Calculated properties

- 4H-silicon carbide, C-on-Si antisite defect complexed with a Si-on-C antisite defect: r2SCAN lowest energy found relative to the nearest pair (charge 0, 3.61 Å apart) 2.45 eV